compound & symmetry & system & functional & remark & result \\
\hline
Mg2Rh3In & P4/mmm & Al substituting for In, 1 in 4 & DFT (r2SCAN) & - & N(E) within ~0.4 eV of EF 0.415 states/eV per atom \\
tetragonal YZrCo₂ & P4/mmm & - & HISS & - & N(E) within ~0.4 eV of EF 0.431 states/eV per atom; spin polarization near the Fermi level 24.73 %; maximum site-projected spin moment 1.678 μB \\
triclinic AgSb₂F₁₂ & P1̄ & - & HSEsol+SOC & - & N(E) within ~0.4 eV of EF 0.171 states/eV per atom \\
tetragonal WRu₃CoSi₅ & P4mm & point defect Cu_Ru (next to 1 Co, 4 Ru, 8 Si and 1 W), 1/12 substitution & DFT (PBEsol) & - & N(E) within ~0.4 eV of EF 0.472 states/eV per atom \\
SrNbIr2Al & I-4m2 & - & DFT (PBEsol) & - & N(E) within ~0.4 eV of EF 0.800 states/eV per atom \\
cubic VMnRuZn & F4̄3m & point defect Hg_Zn, 1/8 substitution & DFT (PBEsol) & doubtful & N(E) within ~0.4 eV of EF 0.702 states/eV per atom; spin polarization near the Fermi level -63.22 %; total spin magnetic moment of the cell 15.19 μB; maximum site-projected spin moment 2.350 μB \\
MoNi4 & I4/m & - & SCAN & - & N(E) within ~0.4 eV of EF 1.037 states/eV per atom \\
rhombohedral LiBa₅Nb₄O₁₅ & R3̄m & point defect F_O (site 1 of 3), 1/15 substitution & r2SCAN+D3(BJ) & - & N(E) within ~0.4 eV of EF 0.200 states/eV per atom \\
trigonal Hf₂ZrNb₂S₁₀ & P3m1 & neutral point defect V_S (site 6 of 10), 45 atoms/cell & HSE06+D3(BJ) & - & N(E) within ~0.4 eV of EF 0.354 states/eV per atom \\
Ni6AuIn4Bi & P-6m2 & Cd substituting for In (site 2 of 3), 1 in 12 & DFT (PBEsol) & - & N(E) within ~0.4 eV of EF 0.588 states/eV per atom \\
orthorhombic Nb₅Te & Cmmm & - & DFT (r2SCAN) & - & N(E) within ~0.4 eV of EF 0.711 states/eV per atom \\
tetragonal Sr₂La₆LiMg₃ & I4mm & - & DFT (r2SCAN) & - & N(E) within ~0.4 eV of EF 1.232 states/eV per atom; mixing energy relative to SrLa₃Mg₂ and SrLa₃Li₂ in the P4/mmm structure 0.120 meV/atom \\